First-principles data

When a Zn atom (neighbours O at 1.94, 2.01 and 2.04 Å; H at 1.68 Å; nearest metal In at 2.94 Å; 1.68 Å from the defect) at an O vacancy holding one H (charge -1; as H on metal; the missing O was bonded to 3 In and 1 Zn; nearest metals In at 1.7 Å, Zn at 1.7 Å, In at 2.1 Å, In at 2.5 Å and Ga at 3.6 Å) in InGaZnO$_{4}$ (amorphous) is calculated with LAK on r²SCAN geometries (remark: such values missed their lab check; a learned potential made the glass; it may ionize in a larger cell; metals trap two of the electrons, and in HSE06 such forms are almost never as stable as charge +1), the quadrupole coupling C_Q of ⁶⁷Zn is 13.5 MHz and the field-gradient asymmetry η is 0.51.
We ran HSE06 on r²SCAN geometries on a Zn atom (with a share of the trapped electrons; neighbours O at 1.90, 2.05 and 2.19 Å; nearest metal Zn at 2.41 Å; 4.21 Å from the defect) at interstitial H (charge -1; as a hydroxyl; nearest metals Zn at 2.6 Å, Zn at 2.6 Å, Zn at 2.6 Å, Ga at 2.6 Å and Zn at 2.8 Å) in amorphous In-Ga-Zn-O (In:Ga:Zn = 1:3:6) (remark: such values missed their lab check; a learned potential made the glass; it may ionize in a larger cell; metals trap two of the electrons, and in HSE06 such forms are almost never as stable as charge +1; includes a lasting rearrangement of the glass) and found that its quadrupole coupling C_Q of ⁶⁷Zn is -26.7 MHz and its field-gradient asymmetry η is 0.70.
When a Zn atom (bonded to 3 O; 3.17 Å from the defect) at an O vacancy with one H 2.2 Å away (charge -1; as H on metal; the missing O was bonded to 3 Ga; the metals nearest to the vacant site are Ga at 1.6 Å, Ga at 1.6 Å, Ga at 2.5 Å, Ga at 3.2 Å and Ga at 3.3 Å) in amorphous In-Ga-Zn-O (In:Ga:Zn = 1:3:2) is calculated with LAK on r²SCAN geometries (remark: such values missed their lab check; a learned potential made the glass; metals trap two of the electrons, and in HSE06 such forms are almost never as stable as charge +1), the quadrupole coupling C_Q of ⁶⁷Zn is 50.1 MHz.
When a Zn atom (bonded to 4 O; 3.29 Å from the defect) at interstitial H (charge -1; as a hydroxyl; nearest metals Zn at 2.4 Å, Zn at 2.4 Å, Ga at 2.5 Å, Zn at 2.9 Å and Zn at 3.1 Å) in amorphous Ga-Zn oxide (Ga:Zn = 1:2) is calculated with HSE06 on r²SCAN geometries (remark: such values missed their lab check; a learned potential made the glass; metals trap two of the electrons, and in HSE06 such forms are almost never as stable as charge +1; includes a lasting rearrangement of the glass), the quadrupole coupling C_Q of ⁶⁷Zn is 19.1 MHz.
When a Zn atom (neighbours O at 1.99, 2.01 and 2.04 Å; H at 1.63 Å; nearest metal Zn at 3.16 Å; 1.63 Å from the defect) at interstitial H (charge -1; as H on metal; nearest metals Zn at 1.6 Å, In at 2.3 Å, In at 2.6 Å, Zn at 3.7 Å and Ga at 3.7 Å) in amorphous In-Ga-Zn-O (In:Ga:Zn = 3:1:1) is calculated with DFT (r2SCAN) (remark: such values missed their lab check; a learned potential made the glass; usually not the lowest form at this charge; includes a lasting rearrangement of the glass; the sign means little, as η is near 1), the quadrupole coupling C_Q of ⁶⁷Zn is -12.0 MHz and the field-gradient asymmetry η is 0.91.
We ran HSE06 on r²SCAN geometries on a Zn atom (bonded to 4 O; 3.08 Å from the defect) at interstitial H (charge -1; as H on metal; nearest metals Zn at 1.7 Å, Zn at 1.7 Å, Zn at 1.9 Å, Zn at 3.1 Å and Zn at 3.2 Å) in indium zinc oxide (amorphous, 1 In per 5 Zn) (remark: such values missed their lab check; a learned potential made the glass; usually not the lowest form at this charge; the sign means little, as η is near 1) and found that its quadrupole coupling C_Q of ⁶⁷Zn is 13.9 MHz.
When a Zn atom (bonded to 4 O at 1.98 to 2.09 Å) in amorphous In-Ga-Zn-O (In:Ga:Zn = 2:1:3) (undefected host, quenched structure no. 7) is calculated with HSE06 on r²SCAN geometries (remark: such values missed their lab check; a learned potential made the glass), the quadrupole coupling C_Q of ⁶⁷Zn is -18.3 MHz.
When a Zn atom (bonded to 3 O; to 4 O without the defect; 2.89 Å from the defect) at an O vacancy with one H 3.9 Å away (charge -1; as H on metal; the missing O was bonded to 1 In and 3 Zn; the metals nearest to the vacant site are Zn at 1.5 Å, Zn at 1.7 Å, Zn at 1.8 Å, Zn at 2.6 Å and Zn at 2.9 Å) in indium zinc oxide (amorphous, 1 In per 3 Zn) is calculated with HSE06 on r²SCAN geometries (remark: such values missed their lab check; a learned potential made the glass; metals trap two of the electrons, and in HSE06 such forms are almost never as stable as charge +1), the quadrupole coupling C_Q of ⁶⁷Zn is 46.4 MHz.
When a Zn atom (bonded to 3 O at 1.89 to 1.94 Å) in indium zinc oxide (amorphous, 2 In per 1 Zn) (undefected host, quenched structure no. 3) is calculated with HSE06 on r²SCAN geometries (remark: such values missed their lab check; a learned potential made the glass), the quadrupole coupling C_Q of ⁶⁷Zn is 51.6 MHz.
When a Zn atom (bonded to 5 O; 3.45 Å from the defect) at an O vacancy (charge +2; the missing O was bonded to 1 In and 2 Ga; nearest metals Ga at 2.0 Å, In at 2.4 Å, Ga at 3.0 Å, Ga at 3.1 Å and Ga at 3.2 Å) in amorphous In-Ga-Zn-O (In:Ga:Zn = 1:2:1) is calculated with LAK on r²SCAN geometries (remark: such values missed their lab check; a learned potential made the glass), the quadrupole coupling C_Q of ⁶⁷Zn is 14.3 MHz.
When a Zn atom (bonded to 4 O at 1.94 to 2.02 Å) (the higher in coupling of 2 such) in gallium zinc oxide (amorphous, 1 Ga per 5 Zn) (undefected host, quenched structure no. 6) is calculated with DFT (r2SCAN) (remark: such values missed their lab check; a learned potential made the glass), the quadrupole coupling C_Q of ⁶⁷Zn is 13.6 MHz and the field-gradient asymmetry η is 0.47.
When a Zn atom (bonded to 5 O; 3.87 Å from the defect) at an O vacancy holding one H (charge -1; as H on metal; the missing O was bonded to 1 In and 2 Ga; nearest metals In at 1.7 Å, Ga at 1.9 Å, Ga at 1.9 Å, Ga at 3.2 Å and Ga at 3.6 Å) in amorphous In-Ga-Zn oxide (In:Ga:Zn = 1:4:1) is calculated with DFT (r2SCAN) (remark: such values missed their lab check; a learned potential made the glass; metals trap two of the electrons, and in HSE06 such forms are almost never as stable as charge +1), the quadrupole coupling C_Q of ⁶⁷Zn is 18.3 MHz and the field-gradient asymmetry η is 0.48.
We ran DFT (r2SCAN) on a Zn atom (bonded to 4 O; 3.20 Å from the defect) at interstitial H (charge -1; as H on metal; nearest metals Ga at 1.6 Å, In at 2.9 Å, In at 3.1 Å, Zn at 3.2 Å and In at 3.3 Å) in amorphous In-Ga-Zn-O (In:Ga:Zn = 10:1:1) (remark: such values missed their lab check; a learned potential made the glass; the structure isn't a minimum in HSE06; usually not the lowest form at this charge) and found that its quadrupole coupling C_Q of ⁶⁷Zn is 25.4 MHz and its field-gradient asymmetry η is 0.73.
When a Zn atom (with a share of the trapped electrons; neighbours O at 1.93 and 2.16 Å; nearest metal Zn at 2.41 Å; 1.53 Å from the defect) at an O vacancy with one H 2.2 Å away (charge -1; as H on metal; the missing O was bonded to 1 Ga and 3 Zn; the metals nearest to the vacant site are Zn at 1.5 Å, Zn at 1.9 Å, Zn at 2.1 Å, Ga at 2.3 Å and Ga at 3.4 Å) in gallium zinc oxide (amorphous, 1 Ga per 1 Zn) is calculated with DFT (r2SCAN) (remark: such values missed their lab check; a learned potential made the glass; the structure isn't a minimum in HSE06; metals trap two of the electrons), the quadrupole coupling C_Q of ⁶⁷Zn is -36.9 MHz and the field-gradient asymmetry η is 0.72.
When a Zn atom (bonded to 4 O; 3.31 Å from the defect) at an O vacancy with one H 3.1 Å away (charge -1; as H on metal; the missing O was bonded to 1 In, 1 Ga and 2 Zn; the metals nearest to the vacant site are In at 1.7 Å, In at 2.1 Å, Zn at 2.2 Å, Ga at 2.7 Å and Zn at 3.2 Å) in amorphous In-Ga-Zn-O (In:Ga:Zn = 1:1:2) is calculated with LAK on r²SCAN geometries (remark: such values missed their lab check; a learned potential made the glass; metals trap two of the electrons, and in HSE06 such forms are almost never as stable as charge +1; includes a lasting rearrangement of the glass), the quadrupole coupling C_Q of ⁶⁷Zn is 18.0 MHz.
We ran HSE06 on r²SCAN geometries on a Zn atom (bonded to 4 O; 3.68 Å from the defect) at an O vacancy holding two H (charge +2; as one H on metal and a hydroxyl; the missing O was bonded to 2 In and 2 Zn; nearest metals In at 1.9 Å, Zn at 2.1 Å, Zn at 2.2 Å, Ga at 3.1 Å and In at 3.2 Å) in amorphous In-Ga-Zn-O (In:Ga:Zn = 1:1:4) (remark: such values missed their lab check; a learned potential made the glass) and found that its quadrupole coupling C_Q of ⁶⁷Zn is 17.8 MHz.
We ran DFT (r2SCAN) on a Zn atom (bonded to 4 O; 3.01 Å from the defect) at interstitial H (charge -1; as a hydroxyl; nearest metals Zn at 2.2 Å, Zn at 2.2 Å, Zn at 2.6 Å, In at 2.7 Å and In at 2.9 Å) in indium zinc oxide (amorphous, 1 In per 2 Zn) (remark: such values missed their lab check; a learned potential made the glass; it may ionize in a larger cell; metals trap two of the electrons, and in HSE06 such forms are almost never as stable as charge +1) and found that its quadrupole coupling C_Q of ⁶⁷Zn is -12.9 MHz and its field-gradient asymmetry η is 0.33.
We ran HSE06 on r²SCAN geometries on a Zn atom (bonded to 4 O; 3.02 Å from the defect) at interstitial H (charge -1; as a hydroxyl; nearest metals Ga at 2.4 Å, Ga at 2.6 Å, Ga at 2.7 Å, Zn at 3.0 Å and Ga at 3.2 Å) in gallium zinc oxide (amorphous, 5 Ga per 1 Zn) (remark: such values missed their lab check; a learned potential made the glass; metals trap two of the electrons) and found that its quadrupole coupling C_Q of ⁶⁷Zn is 21.3 MHz.